First-principles data

We ran DFT (PBEsol) on a film, in (100) orientation, of Nb$_2$CuO$_6$ (approximately 11 Å thick, indexed in the ordered unit cell, with Se on the outermost O sites) and found that its WF is 5.38 eV.

When Na substituting for Ta in C15 TaV2 [Fd-3m] (1 in 8) is calculated with DFT (PBEsol), the substitutional energy is 4.77 eV.

When InPtCoHf [R3m] is calculated with r2SCAN meta-GGA, the D(E) averaged from about 0.4 eV below to about 0.4 eV above E$_F$ is 0.253 states/eV per atom and the highest spin magnetic moment among all atomic sites is 1.668 μ_B.

When a sheet of NbTe2 [P-6m2] (2 layers) is calculated with v2-sregTM, the WF is 5.25 eV.

We ran TM on Po on the Te site in CuAuTeSe$_3$ [P2$_1$/m] (1-in-8 replacement) (remark: doubtful: it includes the strain energy of another functional's geometry) and found that its substitutional energy is 0.25 eV.

When GdDyV2O8 [I-4m2] is calculated with DFT (PBEsol), the average volume per atom is 13.4 Å^3/atom.

When TaPtS2Se2 [P3m1] is calculated with r2SCAN+rVV10, the unit-cell edge length a is 3.529 Å and the unit-cell parameter c is 11.66 Å.

When a neutral Ir vacancy (next to 7 Hf and 4 Ir) in Hf6Ir5Rh [P-1] (24-atom cell) is calculated with DFT-LDA, the D(E) averaged from about 0.4 eV below to about 0.4 eV above E$_F$ is 0.505 states/eV per atom.

When Bi on the Ru site in four-layer hexagonal RuBaO$_3$ (1-in-8 replacement) is calculated with HSE06 hybrid DFT, the D(E) averaged from about 0.4 eV below to about 0.4 eV above E$_F$ is 0.349 states/eV per atom.

We ran r2SCAN+D3(BJ) on RhCu$_2$I$_6$ [R$\bar{3}$] and found that its unit-cell edge length a is 6.871 Å, its unit-cell parameter c is 19.41 Å, its volumetric mass density is 6.223 g/cc, its mean nearest-neighbor separation is 2.698 Å and its mean nearest-neighbour (NN) distance of copper for a coordination number of 6 is 2.795 Å.

We ran r2SCAN+rVV10 on Pd on the Ni site (next to 8 Al, 4 Ir, 1 Ni and 1 Pt) in Al$_4$Ni$_2$PtIr [Cm] (1-in-8 replacement) and found that its D(E) averaged from about 0.4 eV below to about 0.4 eV above E$_F$ is 0.409 states/eV per atom.

We ran HLE17 on a (001) slab of ordered Hf$_{0.5}$Ti$_{0.5}$N [I4$_1$/amd] (film 6.5 angstroms in thickness) (remark: doubtful: the run may have ended in a false, metastable or unconverged electronic or spin state) and found that its WF is 3.38 eV.